Simulation summary

Sn6Si3Ge [R3m], at 4.5 GPa by DFT-PBEsol -> wavenumber of the lowest-lying optical phonon at the Brillouin zone centre (negative if imaginary) 23.51 cm⁻¹
rhombohedral TlGeI3 [R-3], on the lattice of TlSnI3 by DFT-PBEsol -> wavenumber of the lowest-lying optical phonon at the Brillouin zone centre (negative if imaginary) 19.50 cm⁻¹
rhombohedral CaCdAsCl [R-3m] by rVV10 -> wavenumber of the lowest-lying optical phonon at the Brillouin zone centre (negative if imaginary) 49.06 cm⁻¹
tetragonal Zr2NbPd [P4/mmm] by DFT-PBEsol -> wavenumber of the lowest-lying optical phonon at the Brillouin zone centre (negative if imaginary) 115.7 cm⁻¹, phonon resistivity ρph perpendicular to c at T = 300 K 22.89 μΩ cm, phonon-limited electrical resistivity ρc at 300 K 31.28 μΩ cm, λ 0.509, conduction-electron mean free path at 300 K 4.564 nm
tetragonal Mn2CoAl [P4mm] by DFT-PBEsol (remark: doubtful) -> wavenumber of the lowest-lying optical phonon at the Brillouin zone centre (negative if imaginary) 213.1 cm⁻¹
orthorhombic CdMg2SeTe2 [C222] by vdW-DF -> wavenumber of the lowest-lying optical phonon at the Brillouin zone centre (negative if imaginary) 37.83 cm⁻¹
orthorhombic Ta3MoW4 [Cmmm] by DFT-PBEsol -> wavenumber of the lowest-lying optical phonon at the Brillouin zone centre (negative if imaginary) 137.6 cm⁻¹, λ 0.201, conduction-electron mean free path at 300 K 21.79 nm
Cu3Au-type Pt3Pb by DFT-PBEsol -> wavenumber of the lowest-lying optical phonon at the Brillouin zone centre (negative if imaginary) 84.40 cm⁻¹
NbCu2 [P6/mmm] by WC -> wavenumber of the lowest-lying optical phonon at the Brillouin zone centre (negative if imaginary) 105.2 cm⁻¹
trigonal Be3Zn3Se5Te [P3m1] by DFT-PBEsol -> wavenumber of the lowest-lying optical phonon at the Brillouin zone centre (negative if imaginary) 31.86 cm⁻¹
alpha-Al4SiC4, +3% uniaxial strain along [1-100] by PBE0 -> wavenumber of the lowest-lying optical phonon at the Brillouin zone centre (negative if imaginary) 84.90 cm⁻¹
stannite Cu2HgGeS4 by DFT-r2SCAN -> wavenumber of the lowest-lying optical phonon at the Brillouin zone centre (negative if imaginary) 44.50 cm⁻¹
CsRbLi2Zn2O4 [C222], +2% uniaxial strain along [001] by DFT-PBEsol -> wavenumber of the lowest-lying optical phonon at the Brillouin zone centre (negative if imaginary) 41.46 cm⁻¹, mean high-frequency relative permittivity 3.783, n_avg (long-wavelength limit, mean over directions) 1.945
α-TiAu by HSE12 -> wavenumber of the lowest-lying optical phonon at the Brillouin zone centre (negative if imaginary) 108.5 cm⁻¹
Hf6TeSe3 [Amm2], +1.5% biaxial strain in the (001) plane by r²SCAN+D3(BJ) -> wavenumber of the lowest-lying optical phonon at the Brillouin zone centre (negative if imaginary) 66.45 cm⁻¹
tetragonal TiNbGa2As2 [P4mm], on the lattice of TiNbSi2As2 by DFT-PBEsol -> wavenumber of the lowest-lying optical phonon at the Brillouin zone centre (negative if imaginary) 97.35 cm⁻¹